DFT results

Within r2SCAN on HSE06 geometries, P-site Ga in cubic InP (space group F-43m) (q = 0, S = 1, approx. C3v) (remark: the ground state is unsure) is found to have a net spin on all the Ga atoms of 0.60 electrons, a net spin on all the In atoms of 0.60 electrons and a net spin on all the P atoms of 0.80 electrons.
An O atom (bonded to 2 In and 1 Ga; to 3 In and 1 Ga without the defect; 3.02 Å from the defect) at an O vacancy holding one H (charge -1; as H on metal; the missing O was bonded to 4 In; nearest metals In at 1.9 Å, In at 2.1 Å, In at 2.4 Å, In at 2.9 Å and Ga at 3.5 Å) in a-InGaZnO (In:Ga:Zn = 3:2:1) was studied in LAK on r2SCAN geometries (remark: such values missed their lab check; a learned potential made the glass; it may ionize in a larger cell; metals trap two of the electrons, and in HSE06 such forms are almost never as stable as charge +1), where its quadrupole coupling C_Q of ¹⁷O equals 2.43 MHz.
Within DFT-PBEsol, RuSi (space group Pm-3m) (uniaxial strain ⊥ (110), zero transverse strain) (remark: not checked against measurements; in r2SCAN an instability sets in before the peak) is found to have an ideal strength in uniaxial strain (first peak of the true stress) of 38.4 GPa and an engineering tensile strain at the peak stress of 24 %.
Within DFT-r2SCAN, an O atom (bonded to 1 Ga and 3 Zn; 3.04 Å from the defect) at an O vacancy (charge +2; the missing O was bonded to 4 Zn; nearest metals Zn at 1.9 Å, Zn at 2.0 Å, Zn at 2.3 Å, Zn at 2.4 Å and Ga at 2.9 Å) in amorphous Ga-Zn-O with Ga:Zn = 1:5 (remark: such values missed their lab check; a learned potential made the glass) is found to have a quadrupole coupling C_Q of ¹⁷O of 3.45 MHz and a field-gradient asymmetry η of 0.50.
An ordered monolayer of the phosphonic acid C6H7O3P (R-PO(OH)2 → RPO3H* + ½ H2, R = phenyl) on bare Ni(111) (4.81 molecules per nm², 2 per cell) was studied in rev-vdW-DF2 (remark: this kind of calculation missed its lab check; such changes were mostly too negative), where its change in work function on coating equals -1.59 eV.
Within rev-vdW-DF2, the reaction Mo(HBr)(NH)Br* → Mo(NH)Br* + HBr* on Mo/N-terminated β-Mo2N(001) (remark: this method missed its lab check; the program warned about an electronic state) is found to have an activation barrier from the adsorbed reactant of 0.64 eV.
A surface Zr atom (bonded to 6 O and H; 1.4 Å below the adsorbate-free surface's top heavy atom; one of 3 alike) beside intact adsorbed Si2H6 on bare monoclinic ZrO2(-111) (coverage 0.75 per nm²) was studied in HSE06 ΔSCF on r2SCAN+rVV10 geometries (remark: its lab check passed, but had no case like this; at best metastable, as a reacted form is lower; less sure, as electrons probably drifted into a level that the hole pulls down; less sure for a transition metal in a compound), where its core-level Zr 3d5/2 binding-energy shift (relative to the substrate's own line) equals -0.07 eV.
AlH(Me-amd) adsorbed on Al-terminated NiAl(100) (Me-amd: N,N'-dimethylacetamidinate) was studied in r2SCAN+rVV10//rev-vdW-DF2 (remark: the same calculation in rev-vdW-DF2 missed its lab check), where its formation energy (against Al(s), CH4(g), NH3(g) and H2(g)) equals 1.51 eV.
The reaction Al(acnac)2* + F* + Hacnac(g) → Al(acnac)3* + HF(g) (acnac = 4-iminopent-2-en-2-olate) at the added Al atom (originally bonded to 5 F) on α-AlF3(01-12) with an added AlF3 monomer (periodic surface cell, 1.92 nm² in area) was studied in rev-vdW-DF2//r2SCAN+rVV10 (remark: not checked against measurements; a state may be metastable; crowded by its periodic images), where its reaction energy of the ligand's uptake equals -0.12 eV.
Within LAK on r2SCAN geometries, a Ga atom (bonded to 5 O; 3.94 Å from the defect) at an O vacancy (charge +2; the missing O was bonded to 2 In, 1 Ga and 1 Zn; nearest metals In at 2.0 Å, Zn at 2.0 Å, In at 2.4 Å, Ga at 2.6 Å and Ga at 3.6 Å) in a-InGaZnO (In:Ga:Zn = 2:3:1) (remark: such values missed their lab check; a learned potential made the glass) is found to have a quadrupole coupling C_Q of ⁷¹Ga of -20.6 MHz.
Ga-site Hf in 3C-GaP (total magnetic moment 1 μB for q = 0 and 2 μB for q = -1) was studied in DFT-HSE06, where its transition level above valence band (0/-1) equals 2.12 eV and its transition level below conduction band (0/-1) equals 0.14 eV.
Within RPBE//r2SCAN+rVV10, the removal of one surface atom as SrF2(g) on initially bare TiO2-terminated tetragonal SrTiO3(001) surface with 2 F in place of each of 0.8 O per nm² (periodic surface cell, 1.21 nm² in area) (remark: not checked against measurements; an upper bound) is found to have a removal energy (at the easiest site found, with any ligands taken from the surface) of 3.35 eV.
the gas-phase ion-pair formation e⁻ + Mo(CO)5(SMe2) → Mo(CO)4(SMe2)⁻ + CO⁺ + e⁻ was studied in ωB97M-V//ωB97X-D3(BJ) (remark: not checked against measurements), where its thermochemical threshold energy at 0 K equals 14.56 eV.
Within RPBE-D3//r2SCAN+rVV10, Si2H6 adsorbed on bare In0.5Ga0.5As(110) (coverage 0.69 per nm², intact) (remark: the same calculation in r2SCAN+rVV10 missed its lab check; the alloy is an ordered stand-in) is found to have an adsorption energy (negative if bound) of -0.44 eV.
Within HSE06 (partly with r2SCAN force constants) + T-matrix and Boltzmann transport, Zn-site Al in zinc-blende ZnSe (space group F-43m) (q = +1, no scattering by free electrons or holes) (remark: the same calculation in r2SCAN missed its lab check on dopants that give free carriers; the defect's scattering is probably a little low) is found to have a lattice thermal conductivity at 300 K (1e17 defects/cm³) of 17.5 W/(m K), a lattice thermal conductivity at 300 K (1e18 defects/cm³) of 17.5 W/(m K), a lattice thermal conductivity at 300 K (1e19 defects/cm³) of 17.2 W/(m K), a lattice thermal conductivity at 300 K (1e20 defects/cm³) of 15.2 W/(m K) and a lattice thermal conductivity at 300 K (1e21 defects/cm³) of 9.97 W/(m K).
antipolar orthorhombic (Pbca) Hf0.25Zr0.75O2 doped with 6.25 cat.% Ba, charge-compensated by oxygen vacancies on 3.12% of the O sites (zero external stress, random alloy modelled by one Zr23Hf7Ba2O62 SQS) was studied in r2SCAN+rVV10, where its volume per cation site equals 34.16 Å³.